DFT results

- reaction InH(OH)$_2$(g) + e⁻ → In(OH)$_2$⁺(g) + H(g) + 2e⁻: r²SCAN-D4//ωB97X-D3(BJ) (remark: not checked against measurements) thermochemical threshold energy at 0 K 10.55 eV
- Mo-site Re paired with a neighbouring Te vacancy in free-standing ML 2H-MoTe$_2$: r²SCAN+rVV10 (remark: not checked against measurements) formation energy when neutral (from hcp Re, bcc Mo and solid Te) 3.62 eV
- clean Ru(0001) surface, surface Ru atom (bonded to 9 Ru, and to Br of the adsorbate; level with the adsorbate-free surface's top heavy atom; one of 6 alike) beside reacted Br2 (split into 2 × Br (on Ru)), adsorption density 0.99 nm⁻²: r²SCAN on r²SCAN+rVV10 geometries (remark: other products may be lower) Bader charge of Ru (ground state) 0.04 e, Bader charge of Ru (with the core hole, counting its charge) -0.24 e, range of the initial-state Ru 3d5/2 shifts over the like atoms (highest less lowest) 0.10 eV
- hydroxylated rutile SnO2(110), with 4.7 terminal OH and 4.7 bridging OH per nm², after adsorbing 1.6 HCl per nm², 1.29 nm² cell: r²SCAN+rVV10 (remark: sensitive to the slab's thickness) mean Bader charge before the modification (surface O bonded to 1 H of the added atoms) -1.24 e, mean Bader charge after the modification (surface O bonded to 1 H of the added atoms) -1.26 e
- polar orthorhombic ZrO$_2$ with Ti substituting for 6.25% of the cations, (111) layer under equibiaxial strain of -3%, one Zr$_{30}$Ti$_2$O$_{64}$ special quasi-random cell, domain-wall-free switching with interchange of spacer and polar sublayers: LDA (remark: not checked against measurements) switching barrier 23.8 meV per formula unit, energy of the reversed state relative to the start, with the dopants left in place 0.0 meV per formula unit, spontaneous polarization (half the charge switched along c) 64.4 μC/cm²
- Gd-doped polar orthorhombic HfO$_2$ (Pca2₁) with Gd on 12.5% of cation sites and charge-compensating vacancies on 3.12% of O sites, σ = 0, Hf$_{28}$Gd$_4$O$_{62}$ SQS (one configuration), homogeneous P reversal through Pbcm, O anions traversing the metal planes: LDA (remark: the same calculation in r2SCAN+rVV10 missed its lab check; real films switch at far lower fields) intrinsic coercive field from the path's steepest slope (forward) 22.7 MV/cm, intrinsic coercive field from the path's steepest slope (backward) 29.6 MV/cm
- a-Ga-Zn-O (cation ratio Ga:Zn = 1:5), O atom (bonded to 1 Ga and 3 Zn; 2.80 Å from the defect) at an O vacancy (charge +2; the missing O was bonded to 1 Ga and 3 Zn; nearest metals Zn at 2.1 Å, Zn at 2.2 Å, Zn at 2.3 Å, Ga at 2.4 Å and Zn at 3.5 Å): LAK on r²SCAN geometries (remark: such values missed their lab check; a learned potential made the glass; includes a lasting rearrangement of the glass; the sign means little, as η is near 1) quadrupole coupling C_Q of ¹⁷O -3.27 MHz
- amorphous mixed oxide of indium, gallium and zinc in the atomic proportions 4:2:3, O atom (bonded to 1 In and 2 Zn; 2.88 Å from the defect) at an O vacancy holding one H (charge -1; as H on metal; the missing O was bonded to 1 In, 1 Ga and 2 Zn; nearest metals In at 1.4 Å, In at 2.1 Å, In at 2.1 Å, Zn at 3.0 Å and Ga at 3.4 Å): r2SCAN (remark: not checked against measurements; a learned potential made the glass; metals trap two of the electrons, and in HSE06 such forms are almost never as stable as charge +1; without the cell's charged background, about 0.2 eV higher per unit of positive charge; with the core hole its sign may differ) initial-state O 1s binding-energy shift (relative to its element's mean in the defect-free film) 0.06 eV, initial-state O 1s binding-energy shift (relative to the same atom without the defect) -0.02 eV
- reaction MoCl4* + Si* → MoCl3* + SiCl* on Si-terminated hexagonal MoSi2(10-11): harmonic transition-state theory on r²SCAN+rVV10//rev-vdW-DF2 (remark: the same calculation in rev-vdW-DF2 missed its lab check on barriers; the surface itself rearranges) log10 of the forward rate constant in s⁻¹ (200 °C, per site at unit coverages) 6.5, log10 of the forward rate constant in s⁻¹ (300 °C, per site at unit coverages) 7.6, log10 of the forward rate constant in s⁻¹ (400 °C, per site at unit coverages) 8.3, log10 of the backward rate constant in s⁻¹ (300 °C, per site at unit coverages) 1.0
- gas-phase ion-pair formation e⁻ + B(OMe)2 → B(OMe)⁺ + OCH3⁻ + e⁻: ωB97M-V//ωB97X-D3(BJ) (remark: not checked against measurements) thermochemical threshold energy at 0 K 11.04 eV
- ZrO2 in Pca21, interstitial Zn: r²SCAN with HSE06 band edges (remark: a lower state may be missing; the host's gap may be too narrow) transition level above valence band (+2/0) 4.12 eV, transition level below conduction band (+2/0) 1.38 eV
- Al$_2$O$_3$ on (0001)-oriented Al$_{0.25}$Ga$_{0.75}$N, O atom (bonded to 4 Al at 1.86 to 2.25 Å; 3.2 Å into the amorphous Al2O3 from the interface at the N face (000-1) of Al0.25Ga0.75N) in a stack: PBEsol ΔSCF on HSE06 geometries (remark: atoms' shifts narrowly missed their lab check; one small model of the interface; the glass has partly ordered) core-level O 1s binding-energy shift (relative to the mean line inside the amorphous Al2O3) 0.34 eV, initial-state part of the O 1s shift (relative to the mean line inside the amorphous Al2O3) 0.37 eV, final-state (screening) part of the O 1s shift (relative to the mean line inside the amorphous Al2O3) -0.03 eV